Calculated properties

Zr2Co2Sn in No. 65, (100) slab, 5.8 Å film
functional: LDA
near-Fermi-level density of states (DOS, window half-width ≈ 0.2 eV): 0.907 states/eV per atom

Sr2AgGeSi2 in No. 69, Al-on-Si substitution (Al_Si), 1 in 8
functional: rSCAN
near-Fermi-level density of states (DOS, window half-width ≈ 0.4 eV): 0.249 states/eV per atom

AgAuCd4Ga2O8 in No. 5
functional: TPSS
remark: doubtful: it includes the strain energy of another functional's geometry
formation energy per atom: -1.0 eV per atom

NbMoS2Se2 in No. 2, neutral Mo antisite on the Se site (Mo_Se) (next to 2 Mo and 1 Nb), 24-atom cell, from the pure elements
functional: HSE06
remark: doubtful: it includes the strain energy of another functional's geometry
energy of formation: 3.8 eV

V4Cr in R-3m, (10-11) surface, 3.4 Å film
functional: HSEsol
remark: doubtful: it includes the strain energy of another functional's geometry
specific surface energy: 3.1 J/m²

ScPd2Ga in No. 194, (10-10) slab, 7.4 Å film
functional: HSE06
near-Fermi-level density of states (DOS, window half-width ≈ 0.2 eV): 0.547 states/eV per atom

NiAg2Al4 in I4mm, (100) surface, 4.3 Å film
functional: r2SCAN
near-Fermi-level density of states (DOS, window half-width ≈ 0.2 eV): 0.444 states/eV per atom

Ag5Cu in No. 8, (010) slab, 8.5 Å film
functional: r2SCAN
workfunction: 4.1 eV

cobalt(III) chloride, neutral vacant Co site (Va_Co) in a sheet, 32-atom cell
functional: PBEsol
computed gap between the highest occupied and lowest unoccupied levels: 0.019 eV

auricupride (AuCu3), Ag-on-Au substitution (Ag_Au), 1 in 8
functional: LDA
remark: doubtful: it includes the strain energy of another functional's geometry
substitution energy E_sub: 0.5 eV

Sn3Si4C3 in No. 8, neutral C antisite on the Si site (C_Si) (next to 4 Si), 30-atom cell, from the pure elements
functional: HSE06
remark: doubtful: it includes the strain energy of another functional's geometry
energy of formation: 0.5 eV

Mg5In4Al in P4/mmm, (101) surface, 9.4 Å film
functional: optB88-vdW
remark: doubtful
near-Fermi-level density of states (DOS, window half-width ≈ 0.2 eV): 0.480 states/eV per atom

HfZrBiSb in No. 164, (11-20) slab, 10.3 Å film
functional: BEEF-vdW
near-Fermi-level density of states (DOS, window half-width ≈ 0.2 eV): 0.692 states/eV per atom

InSn2Sb in No. 122, (110) slab, 7.0 Å film
functional: HSE06
remark: doubtful: it includes the strain energy of another functional's geometry
specific surface energy: 0.5 J/m²

Ni3Cu in No. 12, (010) slab, 7.4 Å film
functional: r2SCAN
workfunction: 4.3 eV

ScNbAs in No. 129, Hf-on-Sc substitution (Hf_Sc), 1 in 8
functional: r²SCAN+rVV10
substitution energy E_sub: 0.4 eV

Ag6Cu in No. 148, (10-11) slab, 14.2 Å film
functional: PBEsol
specific surface energy: 1.3 J/m²

GeSiCSn in Pmm2, (010) surface, 9.4 Å film
functional: HSE12s
near-Fermi-level density of states (DOS, window half-width ≈ 0.2 eV): 0.280 states/eV per atom

Sc4Co3Zn in No. 123, Cu-on-Zn substitution (Cu_Zn), 1 in 4
functional: r²SCAN+rVV10
remark: doubtful
M_tot per cell: 3.115 μ_B

Sr2CrN3 in No. 2, (001) slab, 6.0 Å film
functional: r2SCAN
ionization energy: 3.3 eV

BaPd2Au in No. 166
functional: r2SCAN
formation energy per atom: -0.6 eV per atom

ScNbGe, (001)-oriented film, about 7 Å thick (on the ordered crystal's own axes), with Sb for the outermost Sc
functional: HISS+SOC
computed bandgap energy: 0.0 eV

InGaNAs in No. 25, neutral vacant Ga site (Va_Ga), 32-atom cell, from the pure elements
functional: optPBE-vdW
remark: doubtful: it includes the strain energy of another functional's geometry
energy of formation: 0.9 eV

calcium fluoride in No. 225, Mn-on-Ca substitution (Mn_Ca), 1 in 8
functional: HSE06
substitution energy E_sub: 3.8 eV

PdPtS4 in No. 43
functional: vdW-DF3-opt1
near-Fermi-level density of states (DOS, window half-width ≈ 0.4 eV): 0.517 states/eV per atom

uranium dodecaboride in No. 225, (001) slab, 7.4 Å film
functional: MS-PBEl
remark: doubtful: it includes the strain energy of another functional's geometry
specific surface energy: 4.2 J/m²

Y2ZrZn3 in P-3m1
functional: MGGAC
near-Fermi-level density of states (DOS, window half-width ≈ 0.2 eV): 0.796 states/eV per atom

Ti10Ga6N in No. 162, Al-on-Ga substitution (Al_Ga), 16.7% Al
functional: r2SCAN
near-Fermi-level density of states (DOS, window half-width ≈ 0.4 eV): 0.859 states/eV per atom

Ti2Al3, (100)-oriented film, about 8 Å thick ({110} on the underlying cubic axes), with Si for the outermost Al
functional: HISS
workfunction: 3.9 eV

MnSn4Te5 in No. 79
functional: LDA
remark: not the ground state
computed gap between the highest occupied and lowest unoccupied levels: 0.000 eV

ferric arsenate in No. 5, Mn-on-Fe substitution (Mn_Fe), 1 in 4
functional: PBEsol+SOC
M_tot per cell: 0.999 μ_B
largest local magnetic moment (spin contribution): 3.888 μ_B
maximum absolute m_orb over all atomic sites: 0.033 μ_B

alpha-calcium pentafluoroaluminate
functional: HSE06
formation energy per atom: -3.9 eV per atom